DFT results

* V_O–2H complex near the interface of a-Al2O3 on a-SiO2, depth in a-SiO2 = 1.7 Å, relative to interface 1: HISS (remark: one site in one model; shallow levels aren't counted; the passivant doesn't stay bonded at the defect; includes a wider rearrangement of the stack) stable charge with the Fermi level at the VBM of amorphous Al2O3 4 e, stable charge with the Fermi level at the CBM of amorphous Al2O3 0.00 e
* the reaction Ru(acac)3* → Ru(acac)2* + acac* on Ru(10-15) precovered with 5.9 NH per nm², 1.69 nm² cell, acac: acetylacetonate: harmonic transition-state theory on rev-vdW-DF2 (remark: this method missed its lab check on clean surfaces' barriers; the layer rearranges into a higher form than its reference, and a lower one may exist; the search may have missed a lower arrangement of the layer; may be too fast, as any rise to the separated fragments isn't counted) log10 of the forward rate constant in s⁻¹ (200 °C) 9.4, log10 of the forward rate constant in s⁻¹ (300 °C) 10.1, log10 of the forward rate constant in s⁻¹ (400 °C) 10.5, log10 of the reaction probability per collision from the gas (300 °C, if the layer doesn't block it) 0.0
* sinoite (disilicon dinitride oxide), C–C complex (C(N)–C(N)), charge 0, spin 1, about C1 symmetry, nucleus: Si with 1 O at 1.62 Å, 2 N at 1.72 to 1.73 Å and 1 C at 1.80 Å, 4.15 Å from the atom with the most spin: HSE06 hybrid DFT (remark: the isotropic part lacks core polarization) isotropic ²⁹Si hyperfine coupling a 17.6 MHz, axial ²⁹Si hyperfine coupling b (A∥ = a + 2b) -0.64 MHz
* uncovered monoclinic HfO2(-111), reaction MoF6 → MoF5* + F* (dissociative adsorption), surface cell area 1.31 nm²: r2SCAN+rVV10 zero-point correction to the adsorption energy before reaction 0.05 eV
* wurtzite ZnO with 16.7% Li and 16.7% Ga on the cation sublattice, no applied stress, one SQS realization with cell contents Zn32Li8Ga8O48: r2SCAN+rVV10 (remark: this method missed its lab check) optical permittivity perpendicular to c 4.00, optical permittivity along c 4.09
* acid attack by aqueous H3O⁺ on the silicon nitride model cluster Si(NHSiH3)(OH)2-NHSiH3 with hydrolysis of its Si–N bond, associative attack at 1 molar etchant, with 3 more water molecules included explicitly: PBE0-D3(BJ)/SMD//B3LYP-D4 (remark: this method missed its lab check; ωB97M-V's Si-N barriers are far below those from measured etch rates) log10 of the Eyring rate per bond in s⁻¹ (25 °C, 1 mol/L of etchant) 4.3
* non-crystalline In-Zn oxide of metal composition In:Zn = 2:1, O atom (bonded to 2 In and 2 Zn; 2.89 Å from the defect) at interstitial H (charge -1; as H on metal; nearest metals Zn at 1.6 Å, Zn at 1.8 Å, Zn at 2.9 Å, In at 2.9 Å and In at 3.1 Å): LAK on r2SCAN geometries (remark: such values missed their lab check; a learned potential made the glass; usually not the lowest form at this charge) quadrupole coupling C_Q of ¹⁷O 1.59 MHz
* Ge(111):Cl, reaction BH3(g) + Cl* → BH2* + HCl(g) (exchange with a surface group; the two bonds swap partners) at a surface Ge atom, surface cell area 1.25 nm²: HSE06-D3(BJ)//r2SCAN+rVV10 with a ωB97M-V cluster correction (remark: not checked against measurements) activation barrier (from the adsorbed state) 2.31 eV, transition-state energy (relative to the separated reactants) 2.09 eV, reverse barrier (from the adsorbed products) 1.80 eV, overall barrier (largest rise from any state to a later one, desorption included) 2.31 eV
* hydroxylated α-Al2O3(0001) surface bearing 15.3 bridging OH per nm², reaction O-H* + ZnMe2 → O-ZnMe* + CH4 (first ligand exchange), 1.37 nm² surface cell: HSE06-D3(BJ)//r2SCAN+rVV10 (remark: not checked against measurements) adsorption energy before reaction (negative if bound) -0.80 eV, reaction energy (from the separated reactants to the separated products) -1.42 eV, reaction energy (from the separated reactants to the adsorbed products, before desorption) -1.61 eV, desorption energy of the gaseous product 0.18 eV
* amorphous oxide with a metal composition of In:Ga:Zn = 3:1:2, 14 non-hydroxyl O atoms (those within 4 Å of the defect) at interstitial H (charge +1; as a hydroxyl; nearest metals In at 2.4 Å, In at 2.4 Å, Ga at 2.4 Å, Zn at 2.6 Å and Zn at 3.2 Å): r2SCAN meta-GGA (remark: not checked against measurements; a learned potential made the glass; without the cell's charged background, about 0.2 eV higher per unit of positive charge) mean initial-state O 1s binding-energy shift (relative to the same atoms without the defect) 0.16 eV
* the reaction SiH3Cl* → SiH2Cl* + H* on Co/Si-terminated CoSi(100) precovered with 1.3 iPr-amd per nm², 1.56 nm² cell, iPr-amd: N,N'-diisopropylacetamidinate: harmonic transition-state theory on rev-vdW-DF2 (remark: this method missed its lab check on clean surfaces' barriers; it may split as it lands) log10 of the forward rate constant in s⁻¹ (200 °C) 10.8, log10 of the forward rate constant in s⁻¹ (300 °C) 11.2, log10 of the forward rate constant in s⁻¹ (400 °C) 11.6
* Ga3AlP4 (P-43m), Be on Ga's site, an ordered alloy: r2SCAN with HSE06 band edges (remark: this method missed its lab check) highest stable charge 0.00 e, lowest stable charge -1 e
* bare Cu(111) slab, F atom (bonded to P; one of 3 alike) of intact adsorbed PF3, surface coverage 1.14 nm⁻²: r2SCAN ΔSCF on r2SCAN+rVV10 geometries (remark: not checked against measurements) core-level F 1s binding-energy shift (relative to F bonded to P in gaseous PF3, after adding the adsorbate-free surface's work function) -2.10 eV, initial-state part of the F 1s shift (relative to F bonded to P in gaseous PF3, after adding the adsorbate-free surface's work function) 0.58 eV, final-state (screening) part of the F 1s shift (relative to F bonded to P in gaseous PF3, after adding the adsorbate-free surface's work function) -2.68 eV
* adsorbate-free cubic-phase TaN(100) with structural distortion, C atom (bonded to 3 H and C; one of 2 alike) of intact adsorbed ZnEt2, surface coverage 0.65 nm⁻²: RPBE ΔSCF on r2SCAN+rVV10 geometries (remark: its lab check passed, but had no case like this; the thin slab distorts; the surface is metastable, as it has a lower form; the slab is probably too thin, so it may be 0.4 eV off) core-level C 1s binding energy (from the Fermi level, calibrated to one measured line) 285.49 eV
* AlN(0001) with 3/4 ML of F (1 ML = one per top-layer Al atom), Si atom (bonded to 4 H) of intact adsorbed SiH4, surface coverage 1.00 nm⁻²: r2SCAN on r2SCAN+rVV10 geometries (remark: the slab has an unscreened polarization field; a bond of the surface opens) Bader charge of Si (ground state) 2.60 e, Bader charge of Si (with the core hole, counting its charge) 1.77 e, adsorbate's gain of Bader electrons with the core hole (which overstates the charge transfer) 0.16
* β-ZrF4(100), ligand transfer F* + Al(CH3)3 → CH3* + AlF(CH3)2, which hands CH3 to a top Zr atom (originally bonded to 6 F; already with 1 CH3 in place of as many F), 1.54 nm² cell: r2SCAN+rVV10 (remark: the product has a lower form) zero-point correction to the reaction energy (from the separated reactants to the separated products) -0.02 eV